aqueous [Pt(C2H4NO2)2] (square planar, singlet, ligand bound by 2 amine N and 2 carboxyl O; ligand, in any protonation state: glycinate) was studied in ωB97M-V/SMD//B3LYP-D4 with no outer waters, where its net atomic charge of platinum from intrinsic atomic orbitals equals 0.80 e, its mean intrinsic atomic orbital charge per glycinate ligand equals -0.40 e and its partial charge on the most positive H atom from intrinsic atomic orbital analysis equals 0.355 e.

Within ωB97M-V/SMD//B3LYP-D4 with no outer waters, [Pt(NH3)3(OH)]+ in aqueous media (square planar, singlet) is found to have a net atomic charge of platinum from intrinsic atomic orbitals of 0.77 e, an IAO fragment charge averaged over the NH3 ligands of 0.29 e, a partial charge on the hydroxide ligand from intrinsic atomic orbital analysis of -0.65 e and a partial charge on the most positive H atom from intrinsic atomic orbital analysis of 0.375 e.